DFT results

[r2SCAN+D3(BJ)-ATM] Ga9NAs8 (space group P31m), neutral Ga vacancy (site 1 of 4), 36-atom cell, from the pure elements (remark: doubtful): E_form = 3.26 eV
[HISS] ZrVSe4 (space group P2/m, #10), 2D sheet, 2L: density of states within about 0.2 eV of the Fermi energy = 0.275 states/eV per atom, spin polarization ratio near the Fermi energy = 48.46 %, maximum atom-resolved spin moment = 1.870 μ_B
[r2SCAN+SOC] RhInBi (space group F-43m, #216), (110)-oriented surface, t_film = 16.0 Å: surface energy σ = 0.75 J m-2
[HSE] SrPd2In (space group R-3m), (10-10) surface, 8.0 Å film: computed band gap Eg = 0.00 eV
[HSE] Sc2PBi (space group R3m, #160): computed band gap Eg = 0.00 eV
[r²SCAN] TaNb6Pd (space group I4/mmm, #139): density of states within about 0.4 eV of the Fermi energy = 0.868 states/eV per atom
[DFT-LDA] Cs2NiH4 (space group I4/mmm, #139), (100)-oriented surface, t_film = 6.1 Å: E_vac − E_CBM = 1.10 eV
[GGA-PBEsol] CsRb2MgBr5 (space group Immm, #71): conduction-band effective mass = 0.35 mₑ
[r²SCAN] AgCd2GaSe4 (space group I-42m, #121), (100)-oriented surface, t_film = 6.0 Å: IP = 5.95 eV
[GGA-PBEsol] Zr2TiZn3 (space group P4/mmm, #123), (101)-oriented surface, t_film = 12.2 Å: surface energy σ = 2.09 J m-2
[rev-vdW-DF2] TaNbMo2 (space group Cmm2, #35), (010)-oriented surface, t_film = 4.6 Å: density of states within about 0.2 eV of the Fermi energy = 1.209 states/eV per atom
[r²SCAN] Mn2CoPdNi4 (space group Pmmm, #47), Fe replacing Co (FeCo), sublattice concentration 1/4 (remark: doubtful: the cell isn't fully relaxed): density of states within about 0.4 eV of the Fermi energy = 0.573 states/eV per atom, spin polarization ratio near the Fermi energy = -39.68 %, net μ_spin per cell = 50.31 μ_B, maximum atom-resolved spin moment = 3.753 μ_B
[rMS-RPBEl] Hf2NbCN2 (space group I4mm, #107) (remark: doubtful: it includes the strain energy of another functional's geometry): enthalpy of formation = -1.21 eV/atom
[r²SCAN] Ba2YCu4O8 (space group Cmmm), Co substituting for Cu (site 1 of 2), 12.5% Co: spin polarization ratio near the Fermi energy = -13.48 %, maximum atom-resolved spin moment = 1.749 μ_B
[r²SCAN] Ag2In2GeSe6 (space group Cc, #9), Bi replacing Ge (BiGe), sublattice concentration 1/4: energy of substitution = 1.77 eV
[PET-OMat-S+D3(BJ) (machine-learned potential)] CdHg6SeS6 (space group Imm2, #44): G_Hill = 15.79 GPa, Young's modulus (Voigt–Reuss–Hill average) = 43.22 GPa, highest Γ-point phonon frequency of the simulation cell = 280.3 cm⁻¹, isotropic Poisson ratio (VRH) = 0.369, polycrystalline longitudinal elastic wave velocity vl = 3.258 km/s, polycrystalline shear wave velocity = 1.485 km/s
[r2SCAN+D3(BJ)+SOC] Ru9Ir5 (space group P3m1, #156): enthalpy of formation = -0.01 eV/atom
[r²SCAN] ZnInNO (space group Pmc21, #26), Ga replacing In (GaIn), sublattice concentration 1/8: lattice constant a = 3.426 Å, unit cell dimension b = 5.770 Å, length of lattice vector c = 5.426 Å, mean dopant–neighbour distance over the 4 closest atoms = 1.934 Å, change in cell volume per atom = -1.935 %
[GGA-PBEsol] Fe4PtPd2Ni3 (space group P4mm, #99): C13 = 168.3 GPa, C33 = 294.4 GPa, C44 = 116.7 GPa, maximum atom-resolved spin moment = 2.819 μ_B, isotropic Poisson ratio (VRH) = 0.312, polycrystalline longitudinal elastic wave velocity vl = 5.537 km/s
[r²SCAN] wurtzite gallium phosphide (space group P63mc, #186), Te replacing Ga (TeGa), sublattice concentration 1/18: lattice constant a = 3.867 Å, length of lattice vector c = 6.412 Å, mean dopant–neighbour distance over the 4 closest atoms = 2.693 Å, change in cell volume per atom = 2.573 %
[GGA-PBEsol] Ta3MoAs4P4 (space group Cm, #8), Pb replacing Ta (PbTa) (next to 5 As, 3 P and 3 Ta), sublattice concentration 1/9: energy of substitution = 4.58 eV
[HISS] YFe4Si2 (space group P42/mnm, #136), (100)-oriented surface, t_film = 3.5 Å (remark: doubtful): spin polarization ratio near the Fermi energy = -8.98 %
[r2SCAN+rVV10] molybdenum pentafluoride (space group C2/c, #15), neutral vacant F site (VF) (site 2 of 3), 36-atom supercell: net μ_spin per cell = 7 μ_B
[mBEEF] La2Pt3SnSi4 (space group C222, #21): density of states within about 0.4 eV of the Fermi energy = 0.291 states/eV per atom